Calculated properties

Calculations on the reaction Mg-O + H2O → Mg-OH + H-O of one molecule with one Mg-O bond in vitreous CaMgSi₂O₆ (at one 2.1 Å bond picked for a low transition state, with the attacked Mg bonded to 4 O, and the leaving O to 1 Si, 1 Mg and 2 Ca at angles of 92°, 97° and 110° to the bond) with r2SCAN+rVV10 (remark: a learned potential made the glass; other bonds change too; the molecule falls apart with next to no barrier; includes a lasting rearrangement of the glass) yield a zero-point correction to the reaction energy (from the free gas and the empty glass) of 0.09 eV.
With PBEsol (partly with r2SCAN force constants) + T-matrix and Boltzmann transport, we obtain for substitutional H in Ge (1×10²⁰ cm⁻³ defects in the -3 charge state, H displaced on relaxation into an interstitial–vacancy-like pair, without phonon–carrier scattering) (remark: the same calculation in r2SCAN missed its lab check on dopants that give free carriers; rough, as its electronic state depends on the k-points; the host's gap nearly or wholly closes in this functional; rough, as an atom is too loosely held to be harmonic; sensitive to a small gap between the defect's levels) a lattice thermal conductivity at 300 K (with only the defect's mass change) of 42.8 W/(m K) and a lattice thermal conductivity at 300 K (with only the defect's force-constant change) of 12.3 W/(m K).
With ωB97X-D3(BJ), we obtain for gaseous MoOF (name: fluorooxomolybdenum) a Mo-O distance of 1.663 Å, a Mo-F distance of 1.887 Å and a F-Mo-O angle of 140 degrees.
Calculations on an added F atom (bonded to 1 Si at 1.59 Å; 0.5 Å into the amorphous SiO2 from the interface) at a Si dangling bond (backed by three C) with added F (charge 0; 0.2 Å into the 4H-SiC from the interface) in a stack of SiO2 on 4H-SiC(11-20) with r2SCAN ΔSCF on HSE06 geometries (remark: atoms' shifts narrowly missed their lab check; one small model of the interface) yield a core-level F 1s binding energy (from the valence band maximum of 4H-SiC, calibrated to one measured line) of 684.52 eV.